Task: estimate the LAK on r2SCAN geometries result for a Ga atom (bonded to 4 O; 3.50 Å from the defect) at an O vacancy (charge 0; the missing O was bonded to 1 In, 1 Ga and 1 Zn; nearest metals Ga at 1.5 Å, Zn at 1.8 Å, In at 1.8 Å, In at 3.4 Å and Zn at 3.4 Å) in InGaZnO4 (amorphous, quench rate = 3 K/ps) (remark: such values missed their lab check; a learned potential made the glass).
Answer: nuclear quadrupole coupling constant C_Q of ⁷¹Ga 15.3 MHz

Q: What does ωB97M-V//r2SCAN+rVV10 give for the reaction O-[C3H9Si]* + HfCpCl3 → O-Hf(C5H5)Cl2* + [C3H9Si]Cl (HfCpCl3 = trichloro(cyclopentadienyl)hafnium) at a full inhibitor layer of (dimethylamino)trimethylsilane (bound by SiMe3(NMe2) + H* → SiC3H9* + C2H7N; 2.5 per nm²) on amorphous HfO2 surface with an OH density of 6.7 nm⁻² (simulation cell cross-section 1.19 nm²) (remark: not checked against measurements; from a constrained structure, not a true saddle; one patch of a glass that a learned potential made; the products lie above the transition state)?
A: The transition-state energy referenced to the reactants at infinite separation is -0.35 eV.

Q: What does PBE0-D3(BJ) give for the gas-phase reaction Si(OMe)3(iPr-amd) → Si(OMe)3 + iPr-amd (iPr-amd: N,N'-diisopropylacetamidinato)?
A: The d_min(Si-N) to the leaving ligand in the reactant is 1.758 angstrom, the longest silicon-nitrogen distance to the departing ligand in the reactant is 2.597 angstrom, the Wiberg-Mayer bond order to the leaving group (total) is 0.83, the relaxed stretching force constant of the bond being broken is 342 N/m, the sum of Bader atomic charges over the leaving ligand in the reactant is -0.76 e and the D_e to unrelaxed fragments is 470 kJ/mol.

Task: estimate the ωB97M(2) with measured sublimation enthalpies result for the reaction MoCp(CO)2(NO)(g) + 3 HCOOH(g) → Mo(s) + HCN(g) + 9 CO(g) + 5 H2(g) (remark: the same calculation in ωB97M-V missed its lab check).
Answer: ΔH(298 K) of reaction 5.54 eV

Task: estimate the transition-state theory on rev-vdW-DF2//r2SCAN+rVV10 result for SiH3Cl adsorbed on methylated amorphous SiO2 with 2.8 Si-CH3/nm² and 1.4 OH/nm² (model of SiOCH) (surface cell area 1.45 nm², p = 10 Pa) (remark: not checked against measurements; one patch of a glass that a learned potential made; the slab may have a lower form).
Answer: log10 of the equilibrium site occupancy (fraction of sites) by the intact molecule at 250 °C, neglecting reactions -7.8

Task: estimate the r2SCAN+rVV10 result for the reaction Hf(NMe2)4 → C8H23HfN4* + H* (by C-H scission; Hf(NMe2)4 = tetrakis(dimethylamido)hafnium) at a full inhibitor layer of CF3COOH (bound by CF3COOH → C2O2F3* + ½ H2; 6.3 per nm²) on bare Ru(0001) (1.57 nm² cell) (remark: other bonds change too; the inhibitors move aside, over an unknown barrier).
Answer: r‡(C–H) for the reacting atoms 1.58 angstrom, r‡(H–Ru) for the reacting atoms 1.96 angstrom and r‡(C–Ru) for the reacting atoms 2.51 angstrom

Task: estimate the ωB97M-V//ωB97X-D3(BJ) result for the gas-phase dissociation Fe(C4H6)(CO)⁻ → Fe(C4H6)⁻ + CO (ligand: butadiene) (remark: not checked against measurements; the double hybrid and the other functionals disagree; a ground state's spin is unsure; spin-contaminated).
Answer: dissociation energy at 0 K 1.66 eV

Q: What does r2SCAN with a full core hole give for an O atom (neighbours Ga at 1.87 Å (which has 4 O), Ga at 1.88 Å (4 O), Ga at 1.91 Å (3 O); 3.16 Å from the defect) at an O vacancy (charge 0; the missing O was bonded to 2 In and 1 Ga; nearest metals Ga at 1.5 Å, In at 1.7 Å, In at 2.7 Å, Ga at 3.1 Å and Ga at 3.2 Å) in a-In-Ga-O (cation ratio In:Ga = 1:1) (1 eV broadening, energies calibrated against the measured ZnO peak) (remark: not checked against measurements; a learned potential made the glass)?
A: The peak absorption cross section at the oxygen K edge (1st peak out of 4) is 1.16 Mb, the absolute height of the 2nd of 4 peaks in the oxygen K-edge absorption spectrum is 1.10 Mb, the O K-edge XANES peak cross-section (peak 3 of 4) is 0.72 Mb and the peak absorption cross section σ_peak at the oxygen K edge (4th peak out of 4) is 0.39 Mb.

Q: What does ωB97M-V//r2SCAN+rVV10 give for the reaction InMe3 → InC2H6* + CH3* (InMe3 = trimethylindium) on amorphous Al2O3 surface with an OH density of 7.2 nm⁻² (simulation cell cross-section 1.11 nm²) (remark: not checked against measurements; one patch of a glass that a learned potential made; the slab has a lower form)?
A: The reaction energy to the adsorbed products relative to the separated reactants (annealed surface) is -1.54 eV.

Q: What does HSE06-D3(BJ)//r2SCAN+rVV10 with a ωB97M-V cluster correction give for the etch step (*Si)2(*SiH)SnF + HF(g) → (*Si)(*SiH)SnF2 + *SiH (HF breaking the Sn-Si back bond; Sn in place of the reacting Si atom) on Si(100)-(2×1):H with one H per dimer atom (supercell cross-section 1.18 nm²) (remark: not checked against measurements)?
A: The adsorption energy E_ads before reaction (negative = exothermic) is -0.58 eV and the product energy relative to the separated reactants is 0.03 eV.

Task: estimate the scalar-relativistic Hartree-Fock result for an isolated Be⁰–La⁰ atom pair (lowest potential curve found, separated-atom asymptote set to zero) (remark: not checked against measurements).
Answer: interatomic potential at 0.9 Å 83.59 eV, interatomic potential at 1 Å 57.43 eV, interatomic potential at 1.1 Å 39.36 eV, interatomic potential at 1.2 Å 26.87 eV, interatomic potential at 1.3 Å 18.42 eV and interatomic potential at 1.4 Å 12.82 eV

Task: estimate the LAK on r2SCAN geometries result for R3m InGaZnO4 with 11.1% of the Zn atoms replaced by Sn (1.4×10²¹ cm⁻³) (gallium and zinc occupying different crystal layers, neutral dopant superlattice, r2SCAN cell parameters of the undoped host, SOC excluded) (remark: not checked against measurements; its carriers just fill a band of the ordered array, and might be free in a random alloy).
Answer: calculated doping-induced band gap change between the host-like band edges -0.155 eV